Calculated properties

At the PBE+D3(BJ) level, hexagonal HfSe₂ (space group P6₃/mmc, hexagonal) shows an a-axis lattice constant of 3.636 Å, a length of lattice vector c of 12.71 Å, a D_calc of 7.675 g cm⁻³, an average nearest-neighbour interatomic distance of 2.688 Å and an average layer spacing d_avg of 6.357 Å. As measured, HfSe2 (P-3m1) has a density of 7.46 g/cm³.
At the DFT-r2SCAN level, an Ag_{Cd} center (site 2 of 4) in rhombohedral Cd₆SSe₅ (space group R3, rhombohedral) (4.17% Ag) shows an a-axis lattice constant of 7.451 Å, a length of lattice vector c of 21.07 Å, a mean dopant–neighbour distance over the 4 closest atoms of 2.614 Å and a ΔV_atom/V_atom of -0.375 %.
According to DFT-PBEsol, a sheet of WMoO4 has an a-axis lattice constant of 2.803 Å, a lattice constant b of 4.855 Å and a vertical distance between the top and bottom atoms of 2.445 Å.
At the r²SCAN+D3(BJ) level, trigonal SnSTe (space group P3m1, trigonal) shows an a-axis lattice constant of 3.881 Å and a length of lattice vector c of 25.34 Å.
At the DFT-PBE level, a (100)-oriented film of AlKF₄ (about 7 Å thick (on the ordered crystal's own axes)) shows an a-axis lattice constant of 3.727 Å, a lattice constant b of 7.321 Å, an average nearest-neighbour interatomic distance of 1.871 Å and a vertical distance between the top and bottom atoms of 6.674 Å.
According to DFT-PBEsol, a Fe_{Co} center in cubic CoIrV₆ (space group Pm3̄, cubic) (1 in 4) has an a-axis lattice constant of 4.668 Å, a mean dopant–neighbour distance over the 12 closest atoms of 2.592 Å and a ΔV_atom/V_atom of 0.025 %.
According to PBE+D3(BJ), tetragonal FeS (space group P4/nmm, tetragonal) has an a-axis lattice constant of 3.567 Å, a length of lattice vector c of 4.851 Å, a D_calc of 4.729 g cm⁻³, an average nearest-neighbour interatomic distance of 2.158 Å and an average layer spacing d_avg of 4.851 Å. As measured, it has a = 3.675, c = 5.03 Å (mackinawite, sulfur-deficient FeS1-x, x 0.04-0.07) and a density of 4.3 g/cm³ (mackinawite, natural mineral, minor Ni, calculated from X-ray cell).
According to PBE+D3(BJ), ZrTiSe4 (space group P2/m) has an a-axis lattice constant of 5.927 Å, a lattice constant b of 3.613 Å, a length of lattice vector c of 6.265 Å, a D_calc of 5.632 g cm⁻³, an average nearest-neighbour interatomic distance of 2.585 Å and a lattice parameter β (conventional cell) of 90.09 degrees.
According to DFT-r2SCAN, trigonal Co₂PdSi₆ (space group P3̄m1, trigonal) has an a-axis lattice constant of 3.774 Å, a length of lattice vector c of 9.869 Å, a D_calc of 5.359 g cm⁻³, an average nearest-neighbour interatomic distance of 2.286 Å and a shortest nearest-neighbor distance of 2.226 Å.
At the DFT-PBEsol level, VMoN2 (space group P-6m2) shows an a-axis lattice constant of 2.779 Å, a length of lattice vector c of 10.90 Å, a D_calc of 7.968 g cm⁻³, an average nearest-neighbour interatomic distance of 2.087 Å and a shortest nearest-neighbor distance of 2.047 Å.
According to DFT-r2SCAN, monoclinic SnGe₂O₆ (space group C2, monoclinic) has an a-axis lattice constant of 9.171 Å, a lattice constant b of 4.935 Å and a length of lattice vector c of 5.850 Å.
According to DFT-PBEsol, Ni substituting for Al in MgZnAl4S8 (space group I-4m2) (1 in 8) has an a-axis lattice constant of 7.094 Å, a length of lattice vector c of 10.02 Å, a mean dopant–neighbour distance over the 6 closest atoms of 2.338 Å and a ΔV_atom/V_atom of -1.335 %.
At the DFT-PBEsol level, tetragonal Hg₃S₂Se (space group I4̄m2, tetragonal) shows an a-axis lattice constant of 4.224 Å, a length of lattice vector c of 17.87 Å, a D_calc of 7.757 g cm⁻³, an average nearest-neighbour interatomic distance of 2.570 Å and a shortest nearest-neighbor distance of 2.555 Å.
At the DFT-PBEsol level, orthorhombic ZrHfO₄ (space group Pmmn, orthorhombic) shows an a-axis lattice constant of 3.574 Å, a lattice constant b of 3.575 Å, a length of lattice vector c of 10.32 Å, a D_calc of 8.403 g cm⁻³, an average nearest-neighbour interatomic distance of 2.070 Å and a shortest nearest-neighbor distance of 2.067 Å.
At the DFT-PBEsol level, tetragonal SnSiO₄ (space group I4̄, tetragonal) shows an a-axis lattice constant of 5.258 Å and a length of lattice vector c of 7.737 Å.
At the DFT-PBEsol level, an Y_{La} center (6-fold site) in monoclinic Sn₄Ag₄La₃ (space group C2/m, monoclinic) (1 in 9) shows an a-axis lattice constant of 8.663 Å, a lattice constant b of 15.54 Å, a length of lattice vector c of 4.704 Å, a mean dopant–neighbour distance over the 6 closest atoms of 3.223 Å and a ΔV_atom/V_atom of -0.847 %.
According to DFT-PBE, rhombohedral NbTiCN (space group R3m, rhombohedral) has an a-axis lattice constant of 3.086 Å and a length of lattice vector c of 15.26 Å.
At the DFT-PBE level, an Al_{Hf} center in hexagonal HfC (space group P6₃/mmc, hexagonal) (1 in 16) shows an a-axis lattice constant of 3.846 Å, a length of lattice vector c of 4.630 Å, a mean dopant–neighbour distance over the 5 closest atoms of 2.248 Å and a ΔV_atom/V_atom of -1.050 %.
At the DFT-PBEsol level, a Zn_{Pt} center (next to 3 Ge, 3 Ni, 3 Pt and 1 Si) in trigonal Ni₅Pt₃Ge₂Si₂ (space group P3m1, trigonal) (16.7% Zn) shows an a-axis lattice constant of 3.941 Å, a length of lattice vector c of 11.37 Å, a mean dopant–neighbour distance over the 10 closest atoms of 2.620 Å and a ΔV_atom/V_atom of -1.055 %.
According to DFT-PBEsol, a free-standing 2D crystal of NbSSe has an a-axis lattice constant of 3.362 Å and a vertical distance between the top and bottom atoms of 3.225 Å.
According to DFT-PBE, trigonal B₂PSb (space group P3m1, trigonal) has an a-axis lattice constant of 3.464 Å, a length of lattice vector c of 5.764 Å, a D_calc of 4.834 g cm⁻³, an average nearest-neighbour interatomic distance of 2.048 Å and a mean separation ⟨d⟩ between phosphorus and its 4 closest neighbors of 2.058 Å.
At the DFT-PBEsol level, rhombohedral Ir₃Ca₂O₈ (space group R3̄m, rhombohedral) shows an a-axis lattice constant of 6.253 Å, a length of lattice vector c of 14.82 Å, a D_calc of 7.791 g cm⁻³, an average nearest-neighbour interatomic distance of 2.047 Å and a mean separation ⟨d⟩ between calcium and its 6 closest neighbors of 2.346 Å.
According to DFT-PBE, an As_{P} center (next to 4 Si) in trigonal CuSi₂P₃ (space group P3m1, trigonal) (1 in 12) has an a-axis lattice constant of 3.766 Å, a length of lattice vector c of 9.151 Å, a mean dopant–neighbour distance over the 4 closest atoms of 2.432 Å and a ΔV_atom/V_atom of 1.347 %.
At the DFT-PBE level, cubic PdAg₃ (space group Pm3̄m, cubic) shows an a-axis lattice constant of 4.090 Å.